First-principles data

PBEsol gives scheelite-type CaMoO4 in I41/a (+0.5% biaxial strain in the (110) plane) a strain energy of 0.260 meV atom⁻¹ and a mean biaxial stress (tension positive) of 0.652 GPa.

PBEsol gives Sc4Ag4AlIn3 in Imm2 (remark: doubtful: it relaxed to a cell whose proportions differ from the given one's by over 8%) a V/N of 19.7 Å³ per atom.

PBEsol gives lithium aluminum disulfide (LiAlS2) in No. 115 a lowest q = 0 optical phonon frequency ν_opt (minus sign if imaginary) of 136.1 cm-1, a mean clamped-ion dielectric constant of 4.410, a directionally averaged long-wavelength refractive index of 2.100 and an optical anisotropy Δn (n_e − n_o) of -0.091.

RPA@r2SCAN gives Rb2I2BrCl3 in R3m a mixing energy relative to RbIBr2 and RbICl2 in the R-3m structure of 3.171 meV atom⁻¹.

HSE06+D3(BJ) gives Se6 Sn2 Zr1 in No. 148 an E_f of -0.73 eV per atom.

PBEsol predicts that ordered Si0.2Ge0.8 in No. 160 has a lowest q = 0 optical phonon frequency ν_opt (minus sign if imaginary) of 47.32 cm-1, an isotropic average of the lattice thermal conductivity tensor at 300 K of 36.30 W m-1 K-1, a lattice thermal conductivity κ_⊥ (normal to c) at 300 K of 41.22 W m-1 K-1 and a mean κ_lat of the monoisotopic crystal at T = 300 K of 41.25 W m-1 K-1.

r2SCAN+SOC predicts that Cs3 I5 In2 in No. 12 (remark: doubtful: it includes the strain energy of another functional's geometry) has an E_f of -1.36 eV per atom.

PBEsol gives Co1 Cu1 W2 in No. 25 a density of states N(E) averaged over approximately E_F ± 0.2 eV of 0.787 states/eV per atom, an average band velocity magnitude at E_F of 3.329 10⁵ m/s, a direction-averaged Drude plasma frequency of 4.852 eV and a ⟨ρλ⟩ (orientational average) of 8.501 10⁻¹⁶ Ω m².

vdW-DF3-opt1 predicts that Ge2 Pd1 Si1 Sr1 in No. 42 has a density of states N(E) averaged over approximately E_F ± 0.4 eV of 0.345 states/eV per atom.

r2SCAN+D4 predicts that O16 Se3 Te5 in No. 6 has an effective mass of electrons of 0.98 m_0.

B1WC predicts that Cd3 Sn1 Te4 in No. 121 (lattice parameters set to Zn3SnTe4 values) has a theoretical E_g (direct) of 1.728 eV.

r2SCAN gives Sc2TeSe3 in P1 (-4.5% biaxial strain in the (010) plane) a strain energy of 26.46 meV atom⁻¹ and a mean biaxial stress (tension positive) of -3.897 GPa.

HSE06 predicts that CdZnSeTe in I212121 (at 4 GPa) has a lattice constant a of 6.023 Å, a lattice parameter b of 6.036 Å, a lattice constant c of 11.84 Å, a density of 5.929 g/cc, a mean distance to the closest neighbouring atom of 2.524 Å and a shortest Cd–neighbor distance in the first coordination shell of 2.633 Å.

PET-MAD-S 1.6 (machine-learned potential) gives Ga1 In2 Sb3 in No. 36 a θ_D from the mean sound velocity of 208.4 K.

PET-MAD-S 1.6 (machine-learned potential) gives Na2LiVS2Se2 in P2 a V/N of 35.1 Å³ per atom.

r2SCAN+D3(BJ) gives ordered HfSi0.5Ge0.5O4 in No. 119 an ε(0) of 12.9.